First-principles data

CaGa₂ (space group P6₃/mmc) was studied in PBEsol, where its net spin moment equals 0.0 Bohr magnetons per atom. Within r2SCAN, LiWSbO₆ (space group Pna2₁) is found to have a net spin moment of 0.0 Bohr magnetons per atom.